Simulation summary

compound; symmetry; functional; result
RbMgAuTe2; Cmme; GGA-PBEsol; calculated energy band gap 1.93 eV
LaWN3; Cmcm; r2SCAN meta-GGA; mean atomic volume 15.3 Å³/atom
FeIrSi8; Cmmm; r2SCAN meta-GGA; heat of formation -0.11 eV/atom
TaMoSSe3; P3m1; HSE06+D3(BJ); heat of formation -0.88 eV/atom